First-principles data

Ti<sub>4</sub>TaC<sub>4</sub> [I4/m] was studied in r2SCAN meta-GGA, where its computed band gap equals 0.00 eV.

Within r2SCAN meta-GGA, MgHgO2 [R-3m] is found to have an electron DOS mass of 1.90 m_0, a density of states effective mass of holes m<sub>dh</sub> of 4.50 m_0, a minimum interband spacing to the next-higher band over near-edge electron states of 2.75 eV, an electron effective mass in the lightest direction of 0.37 m_0, a maximum directional electron effective mass of 1.15 m_0 and an absolute CBM offset between spin channels of 0.00 eV.

SrPbGeO<sub>4</sub> (011) [P2<sub>1</sub>2<sub>1</sub>2<sub>1</sub>] was studied in r2SCAN meta-GGA, where its surface formation energy equals 0.62 J m-2.

La<sub>3</sub>BeScS<sub>7</sub> [P6<sub>3</sub>] was studied in r2SCAN meta-GGA, where its compression modulus equals 57 GPa.